Computed values

Calculations on a neutral As vacancy defect (Vac_As) in La8As3P3N in No. 166 (30-atom supercell) with HSE06 yield a D(E) averaged from about 0.4 eV below to about 0.4 eV above EF of 0.448 states/eV per atom.
With r²SCAN+SOC, we obtain for In-site Ge (Ge_In) (site 1 of 2) in TaPt12In3 in No. 123 (site fraction 1/6) a D(E) averaged from about 0.4 eV below to about 0.4 eV above EF of 0.423 states/eV per atom.
Calculations on a neutral vanadium-on-P antisite (9-fold site) in HfV6P4 in No. 187 (33-atom supercell) with PBEsol (remark: doubtful: the average over energy may be far from the value at the Fermi level itself, and can even change the other way) yield a D(E) averaged from about 0.4 eV below to about 0.4 eV above EF of 0.902 states/eV per atom.
Calculations on Cd substituting for In (6-fold site) in LaPdIn4 in P21/m (1 in 16) with HSE06 yield a D(E) averaged from about 0.4 eV below to about 0.4 eV above EF of 0.289 states/eV per atom.
Calculations on Th-site Y (Y_Th) (8-fold site) in Th5Pb3 in No. 193 (site fraction 1/20) with PBEsol yield a D(E) averaged from about 0.4 eV below to about 0.4 eV above EF of 0.970 states/eV per atom.
Calculations on a neutral Co-on-Rh antisite in RuRhCo in I4mm (27-atom cell) with PBEsol yield a D(E) averaged from about 0.4 eV below to about 0.4 eV above EF of 1.350 states/eV per atom, a spin polarization around the Fermi energy of -4.24 %, a M_tot per cell of 9.076 μ_B and a largest atomic spin magnetic moment of 0.991 μ_B.
With r2SCAN, we obtain for Sc2PSb in No. 123 a D(E) averaged from about 0.4 eV below to about 0.4 eV above EF of 0.130 states/eV per atom.
Calculations on In3Se2 in No. 166 with r2SCAN yield a D(E) averaged from about 0.4 eV below to about 0.4 eV above EF of 0.252 states/eV per atom.
Calculations on a neutral Ti vacancy defect (Vac_Ti) (site 1 of 4) in Ti8Al3 in No. 12 (33-atom supercell) with r2SCAN yield a D(E) averaged from about 0.4 eV below to about 0.4 eV above EF of 1.011 states/eV per atom.
With TASK, we obtain for La3PdPtGe4 in No. 8 a D(E) averaged from about 0.4 eV below to about 0.4 eV above EF of 0.410 states/eV per atom.
Calculations on a neutral Ga vacancy defect (Vac_Ga) in Y5Ga2Sn in No. 69 (32-atom supercell) with PBEsol (remark: doubtful: it relaxed to a cell whose proportions differ from the given one's by over 8%) yield a D(E) averaged from about 0.4 eV below to about 0.4 eV above EF of 1.117 states/eV per atom.
Calculations on Sb substituting for S (5-fold site) in NpS2 in P4/nmm (6.25% Sb) with PBEsol+SOC yield a D(E) averaged from about 0.4 eV below to about 0.4 eV above EF of 1.728 states/eV per atom, a M_tot per cell of 23.71 μ_B, a largest atomic spin magnetic moment of 3.121 μ_B and a largest orbital moment magnitude on any atom of 2.963 μ_B.
With PBEsol, we obtain for a neutral Ru-on-Sc antisite in ScZrRu2 in Fm-3m (32-atom cell) (remark: doubtful: the average over energy may be far from the value at the Fermi level itself, and can even change the other way) a D(E) averaged from about 0.4 eV below to about 0.4 eV above EF of 0.504 states/eV per atom.
Calculations on a neutral Si vacancy defect (Vac_Si) (site 3 of 3) in Si3CGe2 in No. 8 (36-atom supercell) with HSE06 yield a D(E) averaged from about 0.4 eV below to about 0.4 eV above EF of 0.133 states/eV per atom.
With r2SCAN, we obtain for Ba6Pt2Au in No. 162 a D(E) averaged from about 0.4 eV below to about 0.4 eV above EF of 0.669 states/eV per atom.
Calculations on Y5BSe4 in No. 87 with HSE12s yield a D(E) averaged from about 0.4 eV below to about 0.4 eV above EF of 0.290 states/eV per atom.
With PBEsol, we obtain for a neutral Sn-on-Zr antisite (Sn_Zr) (next to 3 C) in Zr4Sn2CN in No. 164 (32-atom supercell) a D(E) averaged from about 0.4 eV below to about 0.4 eV above EF of 0.416 states/eV per atom.
Calculations on Ga-site Cd (Cd_Ga) in Ba5Ga2Al3Sn in No. 187 (site fraction 1/6) with HSE06 yield a D(E) averaged from about 0.4 eV below to about 0.4 eV above EF of 0.302 states/eV per atom.
With v2-sregTM, we obtain for Mn-site Ag (Ag_Mn) in CsCl-type MnPd (25% Ag substitution) (remark: not the ground state) a D(E) averaged from about 0.4 eV below to about 0.4 eV above EF of 0.393 states/eV per atom, a spin polarization around the Fermi energy of -31.89 %, a M_tot per cell of 13.73 μ_B and a largest atomic spin magnetic moment of 4.039 μ_B.
Calculations on Si-site In (In_Si) (site 2 of 2) in W2TiSi2C5 in No. 160 (site fraction 1/8) with vdW-DF3-opt1 yield a D(E) averaged from about 0.4 eV below to about 0.4 eV above EF of 0.387 states/eV per atom.
Calculations on Bi substituting for Ge (site 1 of 5) in Sn3Si5C3Ge5 in Pm (1 in 10) with PBEsol yield a D(E) averaged from about 0.4 eV below to about 0.4 eV above EF of 0.172 states/eV per atom.
With HSE06, we obtain for Hf8PtAu15Al8 in No. 216 (remark: doubtful) a D(E) averaged from about 0.4 eV below to about 0.4 eV above EF of 0.207 states/eV per atom.
With MS1, we obtain for Sn substituting for Si in MgLaRhSi2 in I-4m2 (1 in 10) a D(E) averaged from about 0.4 eV below to about 0.4 eV above EF of 0.474 states/eV per atom.
Calculations on a neutral Si vacancy defect (Vac_Si) (next to 1 Co, 3 Ni, 3 Pt and 3 Si) in CoPtNiSi3 in No. 160 (24-atom supercell) with HSE12s yield a D(E) averaged from about 0.4 eV below to about 0.4 eV above EF of 0.361 states/eV per atom.